| compound | symmetry | system | functional | closest selenium–gallium distance, charge state +1 [Å] | off-centre displacement of the Se atom at charge +1 [Å] |
|---|---|---|---|---|---|
| wurtzite GaN | P63mc | Se on N's site | HSE06 | 2.31 | 0.07 |